| formula | symmetry | system | method | remark | result | experiment |
|---|---|---|---|---|---|---|
| ordered Ti<sub>5</sub>Al<sub>0.5</sub>Ga<sub>0.5</sub> | #12 | - | DFT (PBEsol) | doubtful: it relaxed to a cell whose proportions differ from the given one's by over 8% | density of states within about 0.4 eV of the Fermi level 1.254 states/eV per atom; energy of mixing from Ti5Al and Ti5Ga in the Cmmm structure 0.875 meV/atom | - |
| intermetallic BaRhPtIn<sub>2</sub> | #129 | neutral vacant Pt site, 30-atom cell | DFT (LDA) | - | density of states within about 0.4 eV of the Fermi level 0.522 states/eV per atom | - |
| NbWIrO<sub>9</sub> (niobium tungsten iridium oxide) | #143 | neutral interstitial Nb, 36-atom cell | hybrid DFT (HSE06) | - | density of states within about 0.4 eV of the Fermi level 0.195 states/eV per atom | - |
| C3 Ge5 Si4 Sn4 | #1 | Sb at the Si position (site 1 of 4), 1 in 8 | HSE03 | - | density of states within about 0.4 eV of the Fermi level 0.078 states/eV per atom | - |
| intermetallic AgCuNiSn | #166 | neutral vacant Sn site (next to 2 Cu and 6 Ni), 32-atom cell | DFT (r2SCAN) | - | density of states within about 0.4 eV of the Fermi level 0.417 states/eV per atom | - |
| intermetallic Mn<sub>2</sub>CoAl<sub>3</sub> | #123 | - | DFT (LDA) | - | density of states within about 0.4 eV of the Fermi level 0.528 states/eV per atom; spin polarisation near the Fermi level -31.06 %; largest spin moment on one atom 2.669 μB | - |
| La<sub>3</sub>Pt<sub>4</sub>Ge<sub>4</sub> (lanthanum platinum germanide) | #71 | neutral vacant La site (12-fold site), 33-atom cell | hybrid DFT (HSE06) | - | density of states within about 0.4 eV of the Fermi level 0.513 states/eV per atom | - |
| Sr<sub>2</sub>Ir<sub>2</sub>GaSi (strontium iridium gallium silicide) | #99 | Cu at the Si position, 1 in 4 | hybrid DFT (HSE06) | - | density of states within about 0.4 eV of the Fermi level 0.314 states/eV per atom | - |
| aluminum diboride | #191 | Ga at the B position, 1 in 48 | DFT (PBEsol) | - | density of states within about 0.4 eV of the Fermi level 0.127 states/eV per atom | - |
| intermetallic TiCu<sub>3</sub> | #194 | Li at the Cu position, 1 in 18 | HISS | - | density of states within about 0.4 eV of the Fermi level 0.535 states/eV per atom | - |
| Cu<sub>9</sub>Sn<sub>2</sub>Sb (copper tin antimonide) | #12 | Zn at the Cu position (site 1 of 4), 1 in 36 | hybrid DFT (HSE06) | - | density of states within about 0.4 eV of the Fermi level 0.206 states/eV per atom | - |
| intermetallic AuAg<sub>4</sub>Al | #65 | - | HSEsol | - | density of states within about 0.4 eV of the Fermi level 0.253 states/eV per atom | - |
| Hf<sub>2</sub>PdNiSi<sub>4</sub> (hafnium palladium nickel silicide) | #6 | Sb at the Si position (site 4 of 4), 1 in 16 | HSEsol | - | density of states within about 0.4 eV of the Fermi level 0.358 states/eV per atom | - |
| Ta2Co | I4/mcm | - | r²SCAN+SOC | - | density of states within about 0.4 eV of the Fermi level 0.862 states/eV per atom | - |
| LaNi<sub>6</sub>Si<sub>4</sub> (lanthanum nickel silicide) | #187 | - | hybrid DFT (HSE06) | - | density of states within about 0.4 eV of the Fermi level 0.425 states/eV per atom | - |
| Nb2MoSi2 | P4/mbm | neutral C interstitial, 30-atom cell | DFT (LDA) | - | density of states within about 0.4 eV of the Fermi level 0.676 states/eV per atom | - |
| Cu3PSe4 | P-43m | neutral Se vacancy, 32-atom cell | DFT (PBEsol) | - | density of states within about 0.4 eV of the Fermi level 0.328 states/eV per atom | - |
| V2Mo3 | R-3m | neutral Mo vacancy (next to 2 Mo and 6 V), 35-atom cell | optPBE-vdW | - | density of states within about 0.4 eV of the Fermi level 0.802 states/eV per atom | - |
| LaPdP (lanthanum palladium phosphide) | #194 | - | r²SCAN-L | doubtful | density of states within about 0.4 eV of the Fermi level 0.339 states/eV per atom | - |
| intermetallic V<sub>3</sub>Mo | #225 | Ti at the Mo position, 1 in 8 | r²SCAN+D3(BJ) | - | density of states within about 0.4 eV of the Fermi level 1.351 states/eV per atom | - |
| MnGaGe (manganese gallium germanide) | #129 | - | DFT (PBEsol) | - | density of states within about 0.4 eV of the Fermi level 0.590 states/eV per atom; spin polarisation near the Fermi level -39.10 %; largest spin moment on one atom 1.787 μB | ordered moment 1.66 μB (Cu2Sb type, for Mn, M(I) site) |
| La<sub>2</sub>Ir<sub>4</sub>GaSi<sub>3</sub> (lanthanum iridium gallium silicide) | #21 | Ca at the La position, 1 in 6 | BEEF-vdW | - | density of states within about 0.4 eV of the Fermi level 0.522 states/eV per atom | - |
| hafnium triselenide | #11 | Cr at the Hf position, 1 in 8 | rVV10 | - | density of states within about 0.4 eV of the Fermi level 0.153 states/eV per atom; spin polarisation near the Fermi level 8.94 %; net spin moment of the cell 2.024 μB; largest spin moment on one atom 2.336 μB | - |
| L12 VIr<sub>3</sub> | - | - | SG4 | - | density of states within about 0.4 eV of the Fermi level 0.673 states/eV per atom | - |
| HfZr3P4 | Pm-3m | neutral C interstitial, 32-atom cell | DFT (r2SCAN) | - | density of states within about 0.4 eV of the Fermi level 0.413 states/eV per atom | - |
| ZnVAlO<sub>4</sub> (zinc vanadium aluminum oxide) | #74 | - | AM05 | - | density of states within about 0.4 eV of the Fermi level 0.370 states/eV per atom; spin polarisation near the Fermi level 99.68 %; largest spin moment on one atom 1.821 μB | - |
| Sn<sub>2</sub>TiSe<sub>6</sub> (tin titanium selenide) | #162 | - | DFT (LDA) | - | density of states within about 0.4 eV of the Fermi level 0.601 states/eV per atom | - |
| D03 Cu<sub>3</sub>Al | - | Bi at the Al position, 6.25% Bi | DFT (PBEsol) | doubtful | density of states within about 0.4 eV of the Fermi level 0.244 states/eV per atom | - |
| MgCu2-type BaPt<sub>2</sub> | - | - | DFT (PBEsol) | - | density of states within about 0.4 eV of the Fermi level 0.480 states/eV per atom | - |
| ordered Sn<sub>0.1875</sub>Si<sub>0.3125</sub>Ge<sub>0.5</sub> | #6 | B at the Si position (site 3 of 5), 1 in 10 | DFT (PBEsol) | - | density of states within about 0.4 eV of the Fermi level 0.115 states/eV per atom | - |
| AuIn2 | Fm-3m | Y substituting for Au, 1 in 8 | r²SCAN+D3(BJ) | doubtful | density of states within about 0.4 eV of the Fermi level 0.335 states/eV per atom | - |
| RuCo<sub>4</sub>AlSi<sub>4</sub> (ruthenium cobalt aluminum silicide) | #38 | - | DFT (PBEsol) | - | density of states within about 0.4 eV of the Fermi level 0.554 states/eV per atom; spin polarisation near the Fermi level -14.58 %; largest spin moment on one atom 0.632 μB; energy of mixing from RuCo4Al5 and RuCo4Si5 in the Cmmm structure -32.88 meV/atom | - |